Simulation summary

gas-phase dissociative electron attachment e⁻ + InMe(NHtBu) → InMe⁻ + NHtBu by CCSD(T)//ωB97X-D3(BJ) (remark: not checked against measurements) → thermochemical threshold at 0 K 1.25 eV
rhombohedral perovskite lanthanum aluminate, Auᵢ center by DD-RSH-CAM → minimum Au–O interatomic distance in charge state +3 1.94 angstrom, minimum Au–O interatomic distance in charge state +2 2.06 angstrom, minimum Au–O interatomic distance in charge state +1 2.00 angstrom
diamond (carbon), La_C center, charge state q = 0, spin S = 1/2, defect density 1×10²⁰ cm⁻³ by HSE06 (partly with r²SCAN force constants) + T-matrix and Boltzmann transport (remark: the same calculation in r2SCAN missed its lab check; leaves out scattering by the defect's spin or reorientation; rough, as its electronic state depends on the k-points; the force constants are rough) → mean rate of pure mass-difference scattering of phonons by defects at 4 THz 9.3 ns⁻¹, mean rate of pure mass-difference scattering of phonons by defects at 6 THz 240 ns⁻¹, mean rate of pure mass-difference scattering of phonons by defects at 8 THz 710 ns⁻¹, mean rate of pure mass-difference scattering of phonons by defects at 12 THz 96 ns⁻¹, mean rate of pure mass-difference scattering of phonons by defects at 16 THz 59 ns⁻¹, mean rate of pure mass-difference scattering of phonons by defects at 24 THz 75 ns⁻¹
surface reaction N₂H₄(ads) → 2 NH₂(ads) on Mo(110) with (CH₃)₃CN preadsorbed at a coverage of 2.9 nm⁻², slab area 1.75 × 10⁻¹⁴ cm² per cell by r²SCAN+rVV10//rev-vdW-DF2 (remark: the same calculation in rev-vdW-DF2 missed its lab check on clean surfaces' barriers) → activation energy (Ea) relative to the adsorbed reactant state 0.37 eV, ETS − E(separately adsorbed products) 3.33 eV
a-InZnO (In:Zn = 5:1), In atom (bonded to 4 O; 2.84 Å from the defect) at an O vacancy (charge +2; the missing O was bonded to 4 In; nearest metals In at 2.3 Å, In at 2.7 Å, In at 2.7 Å, In at 2.8 Å and In at 3.4 Å) by LAK on r²SCAN geometries (remark: such values missed their lab check, which had only other elements; a learned potential made the glass) → ¹¹⁵In nuclear quadrupole coupling constant (C_Q) 235 MHz
wurtzite aluminum nitride (No. 186), Cd_Al center, charge 0, spin 1/2, about C3v symmetry, nucleus: Cd with 4 N at 2.12 to 2.26 Å, part of the defect, 2.26 Å from the atom with the most spin by r²SCAN on HSE06 geometries → ∫(ρ↑ − ρ↓) dV over the atom's Voronoi cell 0.056 electrons
SiH₂Cl₂* → SiH₂Cl* + Cl* on I-precovered, Si-terminated Mo₃Si(110) (5.9 I/nm²), slab area 1.35 × 10⁻¹⁴ cm² per cell by harmonic transition-state theory on RPBE//rev-vdW-DF2 (remark: the saddle has no imaginary mode on a rigid slab; the layer rearranges into a higher form than its reference, and a lower one may exist; DFT didn't follow the whole path) → log10 of the reverse rate constant in s⁻¹ at 300 °C, per site at unit coverages 7.9
(100)-oriented Si slab with a 2×1 reconstruction and every dimer atom singly terminated by Br, recoil ejection of SiBr from the surface, whole SiBr group kicked along the outward surface normal, 3 Si–Si bonds to the surface, group's Si atom 2.10 Å below the topmost atom, 1.18 nm² cell, 0 K by r²SCAN+rVV10 on r²SCAN geometries (remark: the same calculation in r2SCAN missed its lab check on differences between elements' cohesive energies) → E_removal (neutral SiBr to infinite separation, unrelaxed) 6.47 eV